First-principles data

| Compound | Symmetry | Case | Theory | Result |
|---|---|---|---|---|
| molybdenum disulfide (MoS2) | - | 2D form, -0.5% uniaxial strain along a shortest lattice vector | PBE | VBM depth below vacuum 5.9 eV |
| MnSbO3 | R3m | -3% biaxial strain in the (0001) plane | RPBE | largest local spin magnetic moment μ_spin 3.673 μB |